Calculated properties

Ag3In (space group P63/mmc) by r2SCAN -> silver 4d occupation number per atom 9.8, centre of gravity of the occupied Ag 4d states with respect to the Fermi energy -5.06 eV, indium 5s occupation number per atom 1.4, centre of gravity of the occupied In 5s states with respect to the Fermi energy -5.86 eV, indium 5p occupation number per atom 2.6, centre of gravity of the occupied In 5p states with respect to the Fermi energy -3.21 eV
SnSc$_6$As$_2$Te$_3$ (space group C2/m) by r2SCAN -> scandium 3d occupation number per atom 1.8, centre of gravity of the occupied Sc 3d states with respect to the Fermi energy -2.72 eV, tin 5s occupation number per atom 1.4, centre of gravity of the occupied Sn 5s states with respect to the Fermi energy -7.66 eV, tin 5p occupation number per atom 3.4, centre of gravity of the occupied Sn 5p states with respect to the Fermi energy -2.01 eV
RhSr$_3$N$_3$ (space group P6$_3$/m) by r2SCAN -> normalized volume derivative of the magnetic moment, (V/M)(dM/dV) 0.81, bulk modulus of elasticity 70.5 GPa
Mn$_2$NbTi (space group P4/mmm) by r2SCAN -> unscreened plasma frequency 5.45 eV, RMS Fermi velocity 5.67 ×10⁵ m/s, product of resistivity and mean free path 10.1 ×10⁻¹⁶ Ω m², smallest principal plasma frequency 5.38 eV, maximum plasma frequency 5.48 eV, resistivity scaling figure of merit ρλ for the best axis 10.0 ×10⁻¹⁶ Ω m²
Re$_2$La$_5$O$_{12}$ (space group C2/m) by r2SCAN (remark: With all its spins parallel, the crystal lies 25 meV per spin above this order in r2SCAN, which is far less than in the model. So its spins don't follow the model, and none of these values can be relied on) -> average rhenium spin moment with its induced spin polarisation included 1.06 μB
Mg6ZnIn (space group P4/mmm) by r2SCAN -> V/N 21.0 Å3/atom
AgSeF$_5$ (space group Pnma) by r2SCAN+rVV10 -> EFG V$_{zz}$ (Ag) 0.66 ×10²¹ V/m², Ag quadrupolar asymmetry parameter η$_Q$ 0.07, EFG V$_{zz}$ (Se) -21.2 ×10²¹ V/m², Se quadrupolar asymmetry parameter η$_Q$ 0.01
Cu$_3$LaO$_4$ (space group Pm$\bar{3}$n) by r2SCAN+U -> enthalpy of formation -1.62 eV per atom
Fr$_2$B$_{12}$H$_{12}$ (space group Fm$\bar{3}$) by HSE06 -> calculated smallest valence-to-conduction band separation at the same k-point 6.22 eV, calculated band gap in the presence of spin-orbit coupling 6.20 eV, calculated minimum vertical band gap in the presence of SOC 6.20 eV
Ti$_2$UO$_6$ (space group C2/m) by r2SCAN+U shifted to the HSE06 gap -> index of refraction at 589 nm for light polarized 18° from the c-axis 2.27, refractive index n$_b$ at 589 nm 2.30, refractive index for 589 nm light polarised at an angle of 47° to the a-axis 2.33
Al$_2$HgLi$_8$ (space group R$\bar{3}$m) by r2SCAN -> V/N 17.0 Å3/atom
ZrY (space group Cmcm) by r2SCAN -> optical reflectivity R at 450 nm 58 %, optical reflectivity R at 550 nm 61 %, optical reflectivity R at 633 nm 60 %, optical reflectivity R at 650 nm 60 %
Na$_2$CuO$_4$H$_4$ (space group Pna2$_1$) by r2SCAN -> energy above the hull (EAH) 0.0 meV per atom, cohesive energy of the solid 3.66 eV per atom, D$_{calc}$ 2.97 g/cm^3
C$_{10}$H$_6$Br$_4$Cl$_2$HgN$_2$ (space group P$\bar{4}$b2) by HSE06 -> calculated smallest valence-to-conduction band separation at the same k-point 4.38 eV, calculated band gap in the presence of spin-orbit coupling 4.13 eV, calculated minimum vertical band gap in the presence of SOC 4.33 eV
IrRh$_5$Mg$_4$ (space group P4/mmm) by r2SCAN -> rhodium 4d density of states at the Fermi energy per eV per rhodium atom 0.67, iridium 5d density of states at the Fermi energy per eV per iridium atom 1.43
GaCoLi$_2$F$_8$ (space group Cmmm) by r2SCAN+U shifted to the HSE06 gap -> direct absorption onset at α = 1 μm⁻¹ 4.88 eV, calculated absorption onset energy minus bandgap 0.53 eV, direct absorption onset at α = 10 μm⁻¹ 5.11 eV, direct optical absorption coefficient α at λ = 589 nm 0.00 per μm, ideal solar cell efficiency for a 0.5 μm thick absorber with direct absorption only 0.0 %